ωB97M-V//r2SCAN+rVV10 gives tricarbonyl(1,3-cyclohexadiene)ruthenium adsorbed on amorphous SiO2 with 4.1 F per nm² (associative (non-dissociative) adsorption at 0.69 nm⁻²) (remark: not checked against measurements; one small patch, and a learned potential made the glass; the surface is metastable, as it has a lower form) an adsorption energy E_ads (negative = exothermic) of -0.81 eV. r2SCAN+rVV10//rev-vdW-DF2 gives SiCl2 adsorbed on Rh(211) precovered with 23.4 Si per nm² (1.07 nm² cell) (remark: the same calculation in rev-vdW-DF2 missed its lab check on clean surfaces; the surface itself rearranges; the layer rearranges into a lower form than its reference; an adsorbed state may be short-lived; the layer has a lower arrangement that the search missed; the slab's lower magnetic state isn't used) an E_ads (negative if bound) of -0.83 eV and a change in adsorbate binding energy from the clean surface (positive = weakened, negative = strengthened) of 3.68 eV. RPBE-D3//r2SCAN+rVV10 gives octafluorocyclobutane adsorbed on amorphous HfO2 with 6.7 OH per nm² (associative (non-dissociative) adsorption at 0.84 nm⁻²) (remark: not checked against measurements; one small patch, and a learned potential made the glass) an adsorption energy E_ads (negative = exothermic) of -0.37 eV. r2SCAN+rVV10 gives WOCl4 adsorbed on bare TiN(100) (coverage 0.86 per nm², intact) (remark: this method missed its lab check) an adsorption energy E_ads (negative = exothermic) of -5.09 eV. RPBE//rev-vdW-DF2 predicts that AlI3 adsorbed on the Mo (111) facet (remark: the same calculation in rev-vdW-DF2 missed its lab check) has an E_ads (negative if bound) of -3.38 eV and a formation energy relative to Al(s), HI(g) and H2(g) of -6.05 eV. r2SCAN+rVV10 predicts that ReO3Me adsorbed on hydroxylated α-Al2O3(0001), with 15.3 bridging OH per nm² (coverage 0.73 per nm², intact) (remark: not checked against measurements) has an adsorption energy E_ads (negative = exothermic) of -0.98 eV. RPBE-D3//r2SCAN+rVV10 predicts that SiMe3(OMe) adsorbed on Si(100)-(2×1), with one H on each dimer atom (associative (non-dissociative) adsorption at 0.85 nm⁻²) (remark: not checked against measurements) has an adsorption energy E_ads (negative = exothermic) of -0.35 eV. rev-vdW-DF2 predicts that HN(CH3)2 adsorbed on Ru(10-11) (remark: this method missed its lab check) has an E_ads (negative if bound) of -1.50 eV and a formation energy referenced to gas-phase CH4, NH3 and H2 of 0.39 eV.